Task: estimate the HSE06 hybrid DFT result for Se on As's site next to interstitial H in zinc-blende GaAs [F-43m] (charge +1, spin 1/2, about C3v symmetry) (remark: this charge is never the stable one).
Answer: net spin on all the As atoms 0.19 electrons, net spin on all the Ga atoms 0.21 electrons, net spin on all the H atoms 0.22 electrons and net spin on all the Se atoms 0.37 electrons